Computed values

chalcopyrite copper gallium diselenide (I-42d, No. 122), mercury-for-copper substitution (Hg_Cu), 1 in every 8 substituted by GGA-PBE (remark: doubtful: it includes the strain energy of another functional's geometry) -> substitutional energy 1.14 eV
rhombohedral ordered Ge2.5Si0.5N4 (R-3m, No. 166), carbon-for-nitrogen substitution (C_N) (next to 4 Ge), 1 in every 16 substituted by PBE+D3 (remark: doubtful: it includes the strain energy of another functional's geometry) -> substitutional energy 3.09 eV
H6AlO4Cl (C2/c), Se substituting for Cl, 1 in 4 by MACE-MPA-0 (machine-learned potential) -> substitutional energy 2.94 eV
orthorhombic CFTS (Fmm2, No. 42), aluminum-for-tin substitution (Al_Sn), 1 in every 4 substituted by GGA-PBE (remark: doubtful: it includes the strain energy of another functional's geometry) -> substitutional energy -1.85 eV
hexagonal LaMg2Al3 (P6/mmm, No. 191), zinc-for-magnesium substitution (Zn_Mg), 1 in every 12 substituted by GGA-PBE (remark: doubtful: it includes the strain energy of another functional's geometry) -> substitutional energy -0.34 eV
Ga3PAsSb (P3m1), Se substituting for Sb, 1 in 4 by SevenNet-0 (machine-learned potential) -> substitutional energy -1.06 eV
tetragonal Ba2PbHfO6 (P4/mmm, No. 123), fluorine-for-oxygen substitution (F_O) (next to 1 Hf and 1 Pb), 1 in every 24 substituted by SevenNet-l3i5+D3(BJ) (machine-learned potential) -> substitutional energy -1.59 eV
trigonal Al3Sb2As (P3m1, No. 156), germanium-for-aluminum substitution (Ge_Al) (next to 1 As and 3 Sb), 1 in every 12 substituted by r2SCAN+rVV10 (remark: doubtful: it includes the strain energy of another functional's geometry) -> substitutional energy 1.47 eV
silver, substitutional zinc (Zn_Ag), 1 in every 27 substituted by DFT-LDA (remark: doubtful) -> substitutional energy -0.03 eV
HfSn3O8 (C222), V substituting for Sn (site 2 of 2), 1 in 12 by GGA-PBEsol -> substitutional energy -1.49 eV
SbI3Cl8 (P-1), Se substituting for Cl (site 2 of 4), 1 in 24 by r2SCAN+D3(BJ)-ATM (remark: doubtful: it includes the strain energy of another functional's geometry) -> substitutional energy 1.39 eV
WGeSi (Cmcm), Sn substituting for Si, 1 in 12 by GGA-PBE -> substitutional energy 1.70 eV
trigonal ZrSnS4 (P-3m1, No. 164), titanium-for-zirconium substitution (Ti_Zr), 1 in every 4 substituted by r2SCAN+D3(BJ) -> substitutional energy 1.12 eV
hexagonal TaWS4 (P-6m2, No. 187), lanthanum-for-tantalum substitution (La_Ta), 1 in every 4 substituted by GGA-PBE (remark: doubtful: it includes the strain energy of another functional's geometry) -> substitutional energy 2.57 eV
tetragonal ordered Sn0.5Ge0.5S2 (I4_1/a, No. 88), aluminum-for-germanium substitution (Al_Ge), 1 in every 10 substituted by MACE-MPA-0+D3(BJ) (machine-learned potential) -> substitutional energy -1.39 eV
tetragonal ordered NaMnAs0.5Sb0.5 (P4mm, No. 99), germanium-for-antimony substitution (Ge_Sb), 1 in every 4 substituted by PET-OMat-S (machine-learned potential) (remark: not the ground state) -> substitutional energy 0.02 eV